First-principles data

- La2MnZnAs2S2 [P-4m2], +1% biaxial strain in the (100) plane, other dimensions held: HSEsol net magnetization 0.00 μB/atom
- Mn4FeRu3Ni4Ga4 [P-43m], +0.75% uniaxial strain along [111]: PBEsol mean atomic volume 12.2 Å^3/atom
- Ag3TlTiS4 [P-43m]: WC (remark: doubtful: it includes the strain energy of another functional's geometry) heat of formation -0.54 eV per atom
- Ta5Os [Cmmm]: MACE-MPA-0 (machine-learned potential) bulk modulus 266 GPa